DFT results

formula, space group, system, method, remark, Cl 2p core-level binding energy shift relative to substitutional Cl on the C site in charge state +3 [eV]
4H-SiC, P63mc, "Cl on C's site next to Ga on Si's site, 4H polytype, charge +2, on the C site with 4 Si at 1.89 Å and the Si site with 4 C at 1.89 to 1.90 Å, atom: Cl with 3 Si at 2.25 to 2.32 Å and 1 Ga at 2.37 Å, part of the defect", HSE06 ΔSCF on r2SCAN geometries, "such values missed their lab check, which had only other elements", -0.54